Simulation summary

compound  case  functional  remark  result
otherwise H-covered Si(110)  band of the Si-H stretch of SiH2 bonded to Cl and Si (2 modes per cell) at the reacting site before the step SiH2Cl* → SiH* + HCl(g) (at two bonded surface atoms (Si-SiH2Cl and Si-H)), 1.3 nm² cell  rev-vdW-DF2  not checked against measurements  per-cell infrared absorption intensity for light polarized normal to the surface 4.0 km/mol
alpha-cristobalite SiO$_2$ (101) surface carrying 4.9 × 10¹⁴ single silanols/cm²  band of the Mo-N stretch of N bonded to C and Mo (mixed with the rock of CH3 bonded to C; C-N stretch of N bonded to C and Mo; one mode per cell) at the reacting site after the step O-H* + Mo(NtBu)2(NMe2)2 → O-Mo(NtBu)2(NMe2)* + HNMe2, 1.6 nm² surface cell  PBEsol  not checked against measurements; the product may have lower forms; rough, from few k-points  I$_{IR}$ per cell (in-plane, x + y) 85 km/mol
β-Si3N4(0001) with 6.0 NH2 and 6.0 NH per nm²  band of the symmetric N-H stretch of NH2 bonded to Hf (one mode per cell) at the reacting site after the step N-HfCl3* + NH3 → N-HfCl2(NH2)* + HCl (earlier: HfCl4 binds at N-H and loses Cl as HCl), 1.5 nm² cell  rev-vdW-DF2  not checked against measurements; the product may have lower forms  per-cell infrared absorption intensity for light polarized normal to the surface 0.7 km/mol
hydroxylated α-Al2O3(0001), with 15.3 bridging OH per nm²  band of the bend of OH bonded to two Al (the highest in wavenumber of 3 such; one mode per cell) at the reacting site after the step O-H* + SiMe3Cl → O-SiMe3* + HCl, 1.4 nm² cell  r2SCAN+rVV10  not checked against measurements; the product may have lower forms  per-cell infrared absorption intensity for light polarized normal to the surface 7.7 km/mol
clean Si0.25Ge0.75(001)-2×1  band of the bend of SiH bonded to two Ge and Si (2 modes per cell) at the reacting site after the step SiH2Cl2(g) → SiHCl2* + H* (at the two atoms of one dimer (bare Si and bare Si)), 2.5 nm² cell  PBEsol  not checked against measurements; the product may have lower forms; rough, from few k-points  I$_{IR}$ per cell (in-plane, x + y) 760 km/mol
AlN(10-10), with one NH2 on each top Al and one H on each top N  band of the scissor of NH2 bonded to Al (one mode per cell) at the reacting site after the step N-H* + SiMe3(NMe2) → N-SiMe3* + HNMe2, 0.9 nm² cell  rev-vdW-DF2  not checked against measurements; the product may have lower forms  per-cell infrared absorption intensity for light polarized normal to the surface 4.6 km/mol
otherwise H-passivated (110) surface of Ge  band of the bend of GeH bonded to three Ge (4 modes per cell) at the reacting site before the step SiH3* → SiH* + H2(g) (at two bonded surface atoms (Ge-SiH3 and Ge-H)), 1.4 nm² surface cell  rev-vdW-DF2  not checked against measurements  per-cell infrared absorption intensity for light polarized normal to the surface 1.4 km/mol
HfO$_2$(-111) (monoclinic, hydroxylated, terminal OH 2.3/nm², bridging OH 2.3/nm²)  band of the Hf-O stretch of OH bonded to two Hf (mixed with the skeletal bend at Hf bonded to two Cl and four O; one mode per cell) at the reacting site after the step O-HfCl3* + H2O → O-HfCl2(OH)* + HCl (earlier: HfCl4 binds at O-H and loses Cl as HCl), 1.3 nm² surface cell  rev-vdW-DF2  not checked against measurements; the product may have lower forms; less sure, as it couples to atoms that were held  per-cell infrared absorption intensity for light polarized normal to the surface 17 km/mol